Simulation summary

compound	symmetry	theory	calculated energy of the minimum direct gap above E_g in G₀W₀ with SO coupling [eV]
AlSiP	R3m, No. 160	G₀W₀@r2SCAN	0.83
Tl3GeTe3	P-1, No. 2	G₀W₀@r2SCAN (with r2SCAN's spin-orbit coupling added)	0.04
zinc-blende AlSb	-	G₀W₀@r2SCAN (with r2SCAN's spin-orbit coupling added)	0.53
Cd4TeSe3	Pmm2	G₀W₀@r2SCAN (with r2SCAN's spin-orbit coupling added)	0.00
ZrSiO4	I41/amd, No. 141	G₀W₀@r2SCAN (with r2SCAN's spin-orbit coupling added)	0.28
Sc2TiO5	Cmc21, No. 36	G₀W₀@r2SCAN	0.04
NaInSe2	R-3m, No. 166	G₀W₀@r2SCAN (with r2SCAN's spin-orbit coupling added)	0.23
chalcopyrite AgAlTe2	-	G₀W₀@r2SCAN (with r2SCAN's spin-orbit coupling added)	0.00
MgHgSe2	Pmn21	G₀W₀@r2SCAN (with r2SCAN's spin-orbit coupling added)	0.00
wolframite-type ScTaO4	P2/c, No. 13	G₀W₀@r2SCAN (with r2SCAN's spin-orbit coupling added)	0.00
AgGaTeSe	Cc, No. 9	G₀W₀@r2SCAN (with r2SCAN's spin-orbit coupling added)	0.00